We ran RPBE on r²SCAN geometries on vacancy-mediated migration of Zn in niobium(IV) carbide (space group Fm-3m, no. 225) (on the C sublattice, in a pair with one C vacancy) (remark: the same calculation in r2SCAN missed its lab check; the ideal crystal is unstable in this method) and found that its activation energy for diffusion with a frozen-in vacancy concentration is 2.53 eV.

When vacancy-mediated migration of Hf in molybdenum hemicarbide (space group Pbcn, no. 60) (on the Mo site, paired with a V_Mo, axes a < c < b) is calculated with PBEsol on r²SCAN geometries (remark: the same calculation in r2SCAN missed its lab check), the activation energy for diffusion with a frozen-in vacancy concentration is 2.73 eV.

We ran optB86b-vdW on r²SCAN geometries on Ni migration by the vacancy mechanism in Mo3Al (space group Pm-3n) (on Mo's site, paired with a vacancy of Mo) (remark: the same calculation in r2SCAN missed its lab check; an upper bound) and found that its activation energy for diffusion with a frozen-in vacancy concentration is 2.29 eV.

We ran r²SCAN on vacancy-mediated migration of Ni in molybdenum monocarbide (space group P-6m2, no. 187) (on the C sublattice, in a pair with one C vacancy) (remark: this method missed its lab check) and found that its activation energy for diffusion with a frozen-in vacancy concentration is 1.73 eV.

We ran optB86b-vdW on r²SCAN geometries on vacancy-mediated migration of Re in nickel monoaluminide (space group Pm-3m, no. 221) (on the Ni sublattice, in a pair with one Ni vacancy) (remark: the same calculation in r2SCAN missed its lab check) and found that its activation energy for diffusion with a frozen-in vacancy concentration is 3.34 eV.

We ran optB86b-vdW on r²SCAN geometries on vacancy-mediated migration of Au in ruthenium monosilicide (space group Pm-3m, no. 221) (on the Ru sublattice, in a pair with one Ru vacancy) (remark: the same calculation in r2SCAN missed its lab check; may not be converged with the cell's size; an upper bound) and found that its activation energy for diffusion with a frozen-in vacancy concentration is 3.21 eV.

When vacancy-mediated migration of Re in niobium(III) nitride (space group P-6m2, no. 187) (on the Nb sublattice, in a pair with one Nb vacancy) is calculated with r²SCAN (remark: this method missed its lab check), the activation energy for diffusion with a frozen-in vacancy concentration is 3.00 eV.

We ran RPBE on r²SCAN geometries on vacancy-mediated migration of Rh in hafnium(IV) carbide (space group Fm-3m, no. 225) (on the Hf sublattice, in a pair with one Hf vacancy) (remark: the same calculation in r2SCAN missed its lab check; a lower path may be missing) and found that its activation energy for diffusion with a frozen-in vacancy concentration is 3.12 eV.

We ran optB86b-vdW on r²SCAN geometries on Cu migration by the vacancy mechanism in AuAl2 (space group Fm-3m) (on Al's site, paired with a vacancy of Al) (remark: the same calculation in r2SCAN missed its lab check; an upper bound) and found that its activation energy for diffusion with a frozen-in vacancy concentration is 0.88 eV.

We ran RPBE on r²SCAN geometries on vacancy-mediated migration of In in Ta2AlC (space group P63/mmc, no. 194) (on the Al sublattice, in a pair with one Al vacancy) (remark: the same calculation in r2SCAN missed its lab check) and found that its activation energy for diffusion with a frozen-in vacancy concentration is 0.52 eV.

When vacancy-mediated migration of Sn in TiTaN2 (space group I41/amd, no. 141) (ordered-alloy cell, substitutional defect at N as a complex with a N monovacancy) is calculated with PBEsol on r²SCAN geometries (remark: the same calculation in r2SCAN missed its lab check), the activation energy for diffusion with a frozen-in vacancy concentration is 1.33 eV.

When Os migration by the vacancy mechanism in TiC (space group Fm-3m) (on C's site, paired with a vacancy of C) is calculated with r²SCAN (remark: this method missed its lab check; an upper bound), the activation energy for diffusion with a frozen-in vacancy concentration is 1.21 eV.

We ran PBEsol on r²SCAN geometries on vacancy-mediated migration of Mg in RuTi (space group Pm-3m, no. 221) (on the Ti sublattice, in a pair with one Ti vacancy) (remark: the same calculation in r2SCAN missed its lab check; may not be converged with the cell's size; an upper bound) and found that its activation energy for diffusion with a frozen-in vacancy concentration is 3.00 eV.

When vacancy-mediated migration of Bi in tantalum(III) nitride (space group P-62m, no. 189) (on the Ta sublattice, in a pair with one Ta vacancy) is calculated with r²SCAN (remark: this method missed its lab check; may not be converged with the cell's size), the activation energy for diffusion with a frozen-in vacancy concentration is 4.87 eV.

When vacancy-mediated migration of Be in Ni2Al3 (space group P-3m1, no. 164) (on the Ni sublattice, in a pair with one Ni vacancy) is calculated with RPBE on r²SCAN geometries (remark: the same calculation in r2SCAN missed its lab check; the whole cell distorts, so it may depend on the cell's size; an upper bound), the activation energy for diffusion with a frozen-in vacancy concentration is 2.29 eV.

When vacancy-mediated migration of Bi in pentatitanium trisilicide (space group P63/mcm, no. 193) (on the Ti sublattice, in a pair with one Ti vacancy) is calculated with PBEsol on r²SCAN geometries (remark: the same calculation in r2SCAN missed its lab check), the activation energy for diffusion with a frozen-in vacancy concentration is 2.07 eV.

When vacancy-mediated migration of Ni in zirconium disilicide (space group Cmcm, no. 63) (Si-site substitution with a V_Si partner, c < a < b setting) is calculated with optB86b-vdW on r²SCAN geometries (remark: the same calculation in r2SCAN missed its lab check), the activation energy for diffusion with a frozen-in vacancy concentration is 1.31 eV.

When vacancy-mediated migration of Au in molybdenum monophosphide (space group P-6m2, no. 187) (on the Mo sublattice, in a pair with one Mo vacancy) is calculated with PBEsol on r²SCAN geometries (remark: the same calculation in r2SCAN missed its lab check; a structure wasn't relaxed in its final electronic state; a saddle isn't fully relaxed), the activation energy for diffusion with a frozen-in vacancy concentration is 3.77 eV.

When vacancy-mediated migration of Bi in zirconium(IV) carbide (space group Fm-3m, no. 225) (on the Zr sublattice, in a pair with one Zr vacancy) is calculated with r²SCAN (remark: this method missed its lab check; an upper bound; a lower path may be missing), the activation energy for diffusion with a frozen-in vacancy concentration is 2.66 eV.

When Ir migration by the vacancy mechanism in ScAl (space group Pm-3m) (on Sc's site, paired with a vacancy of Sc) is calculated with r²SCAN (remark: this method missed its lab check; may not be converged with the cell's size), the activation energy for diffusion with a frozen-in vacancy concentration is 1.23 eV.

We ran RPBE on r²SCAN geometries on Mn migration by the vacancy mechanism in V2AlC (space group P63/mmc) (on Al's site, paired with a vacancy of Al) (remark: the same calculation in r2SCAN missed its lab check) and found that its activation energy for diffusion with a frozen-in vacancy concentration is 0.93 eV.

We ran RPBE on r²SCAN geometries on vacancy-mediated migration of Ta in tungsten hemicarbide (space group P-31m, no. 162) (on the W sublattice, in a pair with one W vacancy) (remark: the same calculation in r2SCAN missed its lab check) and found that its activation energy for diffusion with a frozen-in vacancy concentration is 3.02 eV.

When vacancy-mediated migration of Sn in niobium disilicide (space group P6222, no. 180) (on the Si sublattice, in a pair with one Si vacancy) is calculated with PBEsol on r²SCAN geometries (remark: the same calculation in r2SCAN missed its lab check), the activation energy for diffusion with a frozen-in vacancy concentration is 0.59 eV.

When vacancy-mediated migration of W in Ti2AlC (space group P63/mmc, no. 194) (starting from an W_Al–V_Al pair, whose minimum-energy arrangement puts W on the Ti sublattice) is calculated with optB86b-vdW on r²SCAN geometries (remark: the same calculation in r2SCAN missed its lab check), the activation energy for diffusion with a frozen-in vacancy concentration is 0.71 eV.

We ran optB86b-vdW on r²SCAN geometries on vacancy-mediated migration of Rh in vanadium(III) nitride (space group P-6m2, no. 187) (on the N sublattice, in a pair with one N vacancy) (remark: the same calculation in r2SCAN missed its lab check; may not be converged with the cell's size; an upper bound) and found that its activation energy for diffusion with a frozen-in vacancy concentration is 2.38 eV.

When vacancy-mediated migration of K in copper dialuminide (space group I4/mcm, no. 140) (on the Al sublattice, in a pair with one Al vacancy) is calculated with r²SCAN (remark: this method missed its lab check), the activation energy for diffusion with a frozen-in vacancy concentration is 0.50 eV.

We ran r²SCAN on vacancy-mediated migration of Ag in dipalladium silicide (space group P-62m, no. 189) (on the Pd sublattice, in a pair with one Pd vacancy) (remark: this method missed its lab check) and found that its activation energy for diffusion with a frozen-in vacancy concentration is 1.20 eV.

We ran optB86b-vdW on r²SCAN geometries on vacancy-mediated migration of Re in titanium carbosilicide (space group P63/mmc, no. 194) (on the Si sublattice, in a pair with one Si vacancy) (remark: the same calculation in r2SCAN missed its lab check) and found that its activation energy for diffusion with a frozen-in vacancy concentration is 0.79 eV.

When vacancy-mediated migration of Pd in platinum dialuminide (space group Fm-3m, no. 225) (on the Al sublattice, in a pair with one Al vacancy) is calculated with r²SCAN (remark: this method missed its lab check), the activation energy for diffusion with a frozen-in vacancy concentration is 0.89 eV.

When Pd migration by the vacancy mechanism in RhAl (space group Pm-3m) (on Rh's site, paired with a vacancy of Rh) is calculated with r²SCAN (remark: this method missed its lab check; an upper bound), the activation energy for diffusion with a frozen-in vacancy concentration is 3.40 eV.

We ran r²SCAN on vacancy-mediated migration of Zn in Ti2CN (space group I41/amd, no. 141) (ordered-alloy cell, substitutional defect at Ti as a complex with a Ti monovacancy) (remark: this method missed its lab check) and found that its activation energy for diffusion with a frozen-in vacancy concentration is 3.92 eV.

When Li migration by the vacancy mechanism in IrSi (space group Pnma) (on Si's site, paired with a vacancy of Si, axes b < a < c) is calculated with PBEsol on r²SCAN geometries (remark: the same calculation in r2SCAN missed its lab check), the activation energy for diffusion with a frozen-in vacancy concentration is 0.72 eV.